Compound  Space group  System  Functional  Remark  Energy of substitution [eV]
BeP2  C2/c  Al substituting for Be (site 1 of 2), 1 in 8  r²SCAN+D3(BJ)  doubtful: it includes the strain energy of another functional's geometry  0.8
indium nitride (InN)  -  substitutional Fe on the In site, 1 in 18  PET-OMat-S (machine-learned potential)  -  1.2
indium gallium arsenide (In₅GaAs₆)  P3m1  substitutional N on the As site (site 6 of 6), 1 in 18  PBEsol  -  1.0
Ca4PBr5  C2/m  Ge substituting for P, 1 in 4  BLYP+D3  doubtful: it includes the strain energy of another functional's geometry  2.8
Hg10SSeTe8  P1  P substituting for Te (site 7 of 8), 1 in 16  PET-OMat-S (machine-learned potential)  -  0.9
La-Fe-In compound LaFeIn₅  P4/mmm  substitutional Pb on the In site (12-fold site), 1 in 20  r²SCAN+rVV10  not the ground state  0.1
Hg3As2Cl2  P-1  Se substituting for Cl, 1 in 10  HSE06+D3(BJ)  doubtful  1.3
CdPb₅S₃Se₃  Pmm2  substitutional N on the S site (site 1 of 3), 1 in 6  PBEsol  -  3.4